formula & symmetry & case & method & remark & formation energy E$_f$ [eV] \\
\hline
Pb7Se4Te3 & Cm & neutral Se-on-Pb antisite (site 2 of 7), 42-atom cell, from the pure elements & DFT-PBEsol & - & 2.24 \\
NbS$_4$W & P$\bar{6}$m2, no. 187 & neutral W-site vacancy, 24-atom cell, from the pure elements & rev-vdW-DF2 & - & 6.08 \\
Nb$_4$Sn$_3$ & I4/mmm, no. 139 & neutral Sn-site vacancy (14-fold site), 35-atom cell, Nb-rich & DFT-PBEsol & doubtful & 1.96 \\
BaBiP$_2$Pd$_4$ & P4/mmm, no. 123 & neutral Pd-on-P antisite, 32-atom cell, from the pure elements & DFT-PBEsol & doubtful & 0.75 \\
Y3Ag3SnSe8 & R-3m & neutral Y-on-Ag antisite, 30-atom cell, from the pure elements & r2SCAN+SOC & doubtful: it includes the strain energy of another functional's geometry & -4.63 \\
CCr$_4$N$_3$Nb$_4$ & Amm2, no. 38 & neutral C interstitial, 24-atom cell, from the pure elements & DFT-r2SCAN & - & 0.95 \\
Ac$_2$MgO$_4$ & I4/mmm, no. 139 & neutral O-site vacancy (next to 2 Mg), 35-atom cell, from the pure elements & DFT-r2SCAN & - & 6.59 \\
Hf$_4$SSe$_6$Te & Cm, no. 8 & neutral Te-on-Se antisite (site 4 of 6), 36-atom cell, from the pure elements & r2SCAN+D3(BJ)-ATM & doubtful: it includes the strain energy of another functional's geometry & 0.92 \\
CdMg$_2$Se$_4$Zn & Cm, no. 8 & neutral Se-site vacancy (next to 1 Cd, 2 Mg and 1 Zn), 32-atom cell, from the pure elements & DFT-HSE06 & - & 3.72 \\
AuCa & Cmcm, no. 63 & neutral Ca-site vacancy, 24-atom cell, Au-rich & PET-OMat-S (machine-learned potential) & - & 0.49 \\
B$_{12}$BaY & P4/mmm, no. 123 & neutral B-site vacancy (site 1 of 3), 28-atom cell, from the pure elements & DFT (LDA) & doubtful: it includes the strain energy of another functional's geometry & 4.24 \\
PdSrTe & P6$_3$/mmc, no. 194 & neutral Pd-site vacancy, 24-atom cell, from the pure elements & r2SCAN+SOC & doubtful: it includes the strain energy of another functional's geometry & -0.02 \\